Calculated properties

Formula, Case, Method, Remark, O 1s XPS binding energy referred to the vacuum level of the surface before adsorption and calibrated to a single measured peak [eV], ΔE_B(O 1s) relative to the substrate line [eV]
amorphous InGaZnO4 with a surface OH density of 6.9 nm⁻², "surface O atom (bonded to Zn and Ga, and to Si of the adsorbate; 0.4 Å below the adsorbate-free surface's top heavy atom) beside reacted SiHCl3 (split into Cl2HSi (on O) and Cl (on Ga)), coverage 0.86 per nm²", PBEsol ΔSCF on r²SCAN+rVV10 geometries, "its lab check passed, but had no case like this; one small patch, and a learned potential made the glass; the surface is metastable, as it has a lower form; other products may be lower", 536.66, 2.02